SiC (silicon carbide) (F-43m), C-site P at the 90° Si-core Shockley partial, Burgers vector 1/6⟨112⟩, line along ⟨110⟩, glide plane (111), core structure: glide set, with the double-period reconstruction, one defect per 12.3 Å of line by HSE06 on r²SCAN geometries (remark: the same calculation in r2SCAN missed its lab check in Si) -> segregation energy to the dislocation for charge state +1, sign chosen so that positive means attraction 1.58 eV